compound & space group & case & functional & remark & E_form [eV] \\
\hline
Sn4GeSi3 & Amm2 & neutral missing Sn atom (next to 2 Si and 2 Sn), 32-atom supercell, elemental reference states & vdW-DF-cx & doubtful: it includes the strain energy of another functional's geometry & 2.3 \\
GaFe4Ge3 & R3 & neutral B interstitial, 32-atom supercell, elemental reference states & r2SCAN meta-GGA & doubtful & 2.1 \\
HfSr4O6 & R-3c & neutral missing Sr atom (6-fold site), 44-atom supercell, elemental reference states & AM05 & doubtful: it includes the strain energy of another functional's geometry & 6.4 \\
Ir2Fe & P21/m & neutral O interstitial, 24-atom simulation cell, Ir-rich chemical potentials & DFT (PBEsol) & - & 1.5 \\
AgGeAsO5 & C2/c & neutral As on the Ge site, 32-atom supercell, elemental reference states & DFT-LDA & doubtful: it includes the strain energy of another functional's geometry & 2.5 \\
ZnCaBaSe3 & Cmcm & neutral missing Ba atom, 36-atom supercell, elemental reference states & r2SCAN meta-GGA & - & 7.2 \\
Mg5RhAg & P4/mmm & neutral Mg vacancy (11-fold site), 28-atom cell, from the pure elements & MACE-MPA-0 (machine-learned potential) & - & 0.6 \\
KSO4 & P-1 & neutral O vacancy (site 1 of 4), 24-atom cell, from the pure elements & SevenNet-l3i5 (machine-learned potential) & - & -0.5 \\
Zn2Cd3BeTe6 & P1 & neutral Li interstitial, 24-atom supercell, elemental reference states & DFT (PBEsol) & doubtful & 0.3 \\
Pd3Ca2Sb2 & C2/m & neutral missing Sb atom, 28-atom supercell, elemental reference states & AM05 & doubtful: it includes the strain energy of another functional's geometry & 2.4 \\
WNbS2Se2 & Cm & neutral missing S atom (site 4 of 4), 24-atom supercell, elemental reference states & DFT-LDA & doubtful: it includes the strain energy of another functional's geometry & 4.1 \\
SnGe4Si & P1 & neutral Ge-on-Si antisite (next to 2 Ge and 2 Sn), 24-atom cell, from the pure elements & PET-OMat-S (machine-learned potential) & - & -0.1 \\